Calculated properties

compound & symmetry & functional & remark & result \\
\hline
titanium molybdenum silicide TiMoSi & Pnma & r2SCAN meta-GGA & - & Bader partial charge averaged over Ti sites 1.32 e; Bader partial charge averaged over Mo sites -0.17 e; Bader partial charge averaged over Si sites -1.16 e \\
PbPt(PO$_{4}$)$_{2}$ & C2/m & HSE06 hybrid DFT & - & calculated energy band gap 3.28 eV \\
Ba$_{2}$WO$_{3}$F$_{4}$ & Cc & r2SCAN meta-GGA & - & m*$_{DOS}$ (electrons) 5.7 m_e; 300 K effective density of conduction-band states N$_{C}$ 3.4e+20 cm^-3; splitting between the lowest and second-lowest conduction bands 0.10 eV; effective mass of holes 15 m_e; DOS effective mass m*$_{DOS}$ (holes) 16 m_e; N$_{V}$ (300 K) 1.6e+21 cm^-3 \\
radium magnesium ruthenium hydride RaMg$_{2}$RuH$_{8}$ & P4$_{2}$/mmc & r2SCAN meta-GGA & - & mean Ra Bader volume 28.6 Å³; mean Mg Bader volume 6.0 Å³; mean Ru Bader volume 18.3 Å³; mean H Bader volume 9.8 Å³ \\
yttrium zinc silicide Y$_{3}$ZnSi$_{2}$ & Pnma & r2SCAN meta-GGA & - & Y 4d contribution to N(E$_{F}$) in states per eV per Y atom 0.68; Zn 3d contribution to N(E$_{F}$) in states per eV per Zn atom 0.015; Si 3p contribution to N(E$_{F}$) in states per eV per Si atom 0.13 \\
Rb4PuO5 & I4 & r²SCAN+U & - & Bader partial charge averaged over Rb sites 0.84 e; Bader partial charge averaged over Pu sites 2.53 e; Bader partial charge averaged over O sites -1.17 e \\
EuAl$_{2}$S$_{4}$ (europium thioaluminate) & Cccm & r2SCAN meta-GGA & - & bulk modulus 41 GPa \\
intermetallic BaSrPtAg & F-43m & r2SCAN meta-GGA & - & barium 5p occupation number per atom 6.0; centre of gravity of the occupied Ba 5p states with respect to the Fermi energy -13.89 eV; platinum 5d occupation number per atom 9.5; centre of gravity of the occupied Pt 5d states with respect to the Fermi energy -2.59 eV; silver 4d occupation number per atom 9.9; centre of gravity of the occupied Ag 4d states with respect to the Fermi energy -5.19 eV \\
Y3Rh4Sn & R-3m & r2SCAN meta-GGA & - & CIE L* 70; CIELAB red-green coordinate a* 2; b* (CIELAB color) 3; chroma C* 4 \\
intermetallic MnPd$_{2}$Ag & I4/mmm & r2SCAN meta-GGA & - & Bader partial charge averaged over Mn sites 0.93 e; Bader partial charge averaged over Pd sites -0.44 e; Bader partial charge averaged over Ag sites -0.05 e \\
RhS2 & Pa-3 & r2SCAN meta-GGA & metallic, and in good metals electrons carry most of the heat & bulk/shear modulus ratio 2.83; speed of sound (longitudinal) 5.80 km/s; transverse acoustic velocity 2.84 km/s; average sound speed v$_{avg}$ 3.19 km/s; Debye temperature (Θ$_{D}$) 379 K; minimum lattice thermal conductivity 1.0 W/mK \\
C$_{18}$H$_{22}$N$_{2}$O$_{10}$ & P-1 & r²SCAN+rVV10 & - & nitrogen 2p occupation number per atom 4.1; centroid of the occupied N 2p PDOS (E$_{VBM}$ = 0) -5.79 eV \\
intermetallic Hf$_{2}$CrAl$_{3}$ & P6$_{3}$/mmc & r2SCAN meta-GGA & - & magnetic moment per atom 0.39 Bohr magnetons per atom \\
Ca2Sb & P4/nmm & r²SCAN+rVV10 & - & ρλ along the worst axis 142 ×10⁻¹⁶ Ω m²; transport spin polarization 89 % \\
intermetallic CaMnIn$_{5}$ & P4/mmm & r2SCAN meta-GGA & - & width of the photon-energy range with hyperbolic dispersion 0.00 eV; avg. Im ε$_{inter}$ for λ from 800 to 2500 nm 47 \\
intermetallic ZrTiRh$_{4}$Zn$_{2}$ & P4/mmm & r2SCAN meta-GGA & - & mean Zr Bader volume 12.0 Å³; mean Ti Bader volume 9.1 Å³; mean Rh Bader volume 18.0 Å³; mean Zn Bader volume 11.6 Å³ \\